Computed values

1. CrNaSe2 in R-3m, No. 166: DFT (LDA) (remark: doubtful: it includes the strain energy of another functional's geometry) formation energy -0.66 eV per atom
2. KMnS2 in C2/c, +1.6% uniaxial strain along [100], other dimensions held: DFT-PBE calculated band gap 0.21 eV